CuAl (space group C2/m), N randomly substituted for Cu, c = 6.0/100 per lattice site, or 12% relative to Cu sites only, static ions, directional average by r2SCAN + Kubo-Greenwood on PBEsol geometries (remark: the lattice partly rebuilt itself on relaxing) → residual electrical resistivity 103 uOhm cm, residual resistivity per unit defect concentration 17 μΩ cm per % of sites
Mo (space group Im-3m), randomly placed S atoms on Mo sites, 6.0 per 100 lattice sites, atoms at rest, averaged over directions by r2SCAN + Kubo-Greenwood on PBEsol geometries → residual electrical resistivity 51.5 uOhm cm, residual resistivity per unit defect concentration 8.6 μΩ cm per % of sites